Calculated properties

RPBE gives Ir-site Cu at the [1-10] symmetric tilt Σ3 (111) grain boundary in CsCl-type IrAl (one solute per 0.62 nm² of boundary area) (remark: not checked against measurements) an impurity segregation energy at the most favourable site with respect to a substitutional lattice site in bulk IrAl (negative = exothermic) of -0.48 eV.